CoAlGe (cobalt aluminum germanide) [P21/m, #11]; DFT (r2SCAN); calculated density: 6.10 g cm⁻³; decomposition energy ΔEd (compound minus competing phases): 165 meV atom⁻¹; DOS(EF): 0.55 per eV per atom
YCu4In [F-43m]; DFT (r2SCAN); calculated density: 8.22 g cm⁻³; decomposition energy ΔEd (compound minus competing phases): -28 meV atom⁻¹; cohesive energy: 3.99 eV atom⁻¹; DOS(EF): 0.04 per eV per atom
ZrTa3C4 [I4/mmm]; DFT (LDA); calculated density: 12.74 g cm⁻³; decomposition energy ΔEd (compound minus competing phases): 13 meV atom⁻¹; DOS(EF): 0.30 per eV per atom
Ca3Pd2P3 (calcium palladium phosphide) [Cmcm, #63]; DFT (r2SCAN); calculated density: 4.39 g cm⁻³; decomposition energy ΔEd (compound minus competing phases): 17 meV atom⁻¹; cohesive energy: 4.23 eV atom⁻¹; DOS(EF): 0.30 per eV per atom
Ho3Ru2Ge3 [Cmcm]; DFT (r2SCAN); calculated density: 9.65 g cm⁻³; decomposition energy ΔEd (compound minus competing phases): 12 meV atom⁻¹; DOS(EF): 0.37 per eV per atom
Cs8Sm7ScGe8Se32 [P1]; HSEsol; calculated density: 5.10 g cm⁻³; decomposition energy ΔEd (compound minus competing phases): 6 meV atom⁻¹
BiCu6Se6 (bismuth copper selenide) [Pnma, #62]; DFT (r2SCAN); calculated density: 6.81 g cm⁻³; decomposition energy ΔEd (compound minus competing phases): 28 meV atom⁻¹; cohesive energy: 3.35 eV atom⁻¹; DOS(EF): 0.29 per eV per atom
TiP-type HfAs; DFT (r2SCAN); calculated density: 10.65 g cm⁻³; decomposition energy ΔEd (compound minus competing phases): -192 meV atom⁻¹; cohesive energy: 5.77 eV atom⁻¹; DOS(EF): 0.29 per eV per atom
Ca3GaN3 (calcium gallium nitride) [P63/m, #176]; r2SCAN+rVV10; calculated density: 3.47 g cm⁻³; decomposition energy ΔEd (compound minus competing phases): -5 meV atom⁻¹; cohesive energy: 4.45 eV atom⁻¹
La6WO12 [R-3]; r2SCAN+rVV10; calculated density: 6.66 g cm⁻³; decomposition energy ΔEd (compound minus competing phases): -8 meV atom⁻¹; cohesive energy: 7.12 eV atom⁻¹
Hf4NbN5 (hafnium niobium nitride) [R-3m, #166]; DFT (r2SCAN); calculated density: 12.73 g cm⁻³; cohesive energy: 7.30 eV atom⁻¹; DOS(EF): 0.288 per eV per atom
NaTl-type LiZn [Fd-3m]; DFT (r2SCAN); calculated density: 4.23 g cm⁻³; decomposition energy ΔEd (compound minus competing phases): -22 meV atom⁻¹; cohesive energy: 1.73 eV atom⁻¹; DOS(EF): 0.29 per eV per atom
Mn3Pd9In3Al intermetallic [Pm-3m, #221]; DFT (r2SCAN); calculated density: 9.85 g cm⁻³; decomposition energy ΔEd (compound minus competing phases): 20 meV atom⁻¹; cohesive energy: 4.18 eV atom⁻¹; DOS(EF): 0.34 per eV per atom
Ca4MnO5 (calcium manganese oxide) [I4/m, #87]; r2SCAN+U; calculated density: 3.72 g cm⁻³; decomposition energy ΔEd (compound minus competing phases): 16 meV atom⁻¹
La6Mg22Al intermetallic [Fm-3m, #225]; DFT (r2SCAN); calculated density: 2.94 g cm⁻³; cohesive energy: 2.33 eV atom⁻¹; DOS(EF): 0.728 per eV per atom
InCrO4 (indium chromium oxide) [Cmmm, #65]; r2SCAN+U; calculated density: 5.78 g cm⁻³; decomposition energy ΔEd (compound minus competing phases): 169 meV atom⁻¹
KMgBO3 [P213]; DFT (r2SCAN); calculated density: 2.57 g cm⁻³; decomposition energy ΔEd (compound minus competing phases): 1 meV atom⁻¹; cohesive energy: 5.51 eV atom⁻¹ [experimental value: density = 2.543 g/cm³ (powder, X-ray density, X-ray diffraction)]
Na3GeTe3 [P21/c, #14]; r2SCAN+rVV10; calculated density: 4.00 g cm⁻³; decomposition energy ΔEd (compound minus competing phases): 11 meV atom⁻¹; cohesive energy: 2.92 eV atom⁻¹ [experimental value: Na3GeTe3 (monoclinic): density = 3.91 g/cm³ (X-ray density)]
Y8ZrV7O32 (yttrium zirconium vanadium oxide) [I-4, #82]; B3LYP; calculated density: 4.71 g cm⁻³; decomposition energy ΔEd (compound minus competing phases): 100 meV atom⁻¹
KInTe2 (potassium indium telluride) [I-42d, #122]; r2SCAN+rVV10; calculated density: 4.35 g cm⁻³; decomposition energy ΔEd (compound minus competing phases): 75 meV atom⁻¹; cohesive energy: 2.94 eV atom⁻¹
CrY16Se15S16 [Cm, #8]; DFT (r2SCAN); calculated density: 4.66 g cm⁻³; decomposition energy ΔEd (compound minus competing phases): 36 meV atom⁻¹; cohesive energy: 5.18 eV atom⁻¹; DOS(EF): 0.04 per eV per atom
LiGaS2 [Pna21]; DFT (r2SCAN); calculated density: 2.91 g cm⁻³; decomposition energy ΔEd (compound minus competing phases): -103 meV atom⁻¹; cohesive energy: 3.77 eV atom⁻¹ [experimental value: density = 2.94 g/cm³ (calculated X-ray density)]
Ru4AlGe3 (ruthenium aluminum germanide) [R3, #146]; DFT (r2SCAN); calculated density: 9.58 g cm⁻³; decomposition energy ΔEd (compound minus competing phases): 36 meV atom⁻¹; cohesive energy: 5.41 eV atom⁻¹; DOS(EF): 0.35 per eV per atom
Ti4GeSb2 [I4/mcm, #140]; DFT (r2SCAN); calculated density: 6.33 g cm⁻³; decomposition energy ΔEd (compound minus competing phases): 39 meV atom⁻¹; cohesive energy: 4.57 eV atom⁻¹; DOS(EF): 0.77 per eV per atom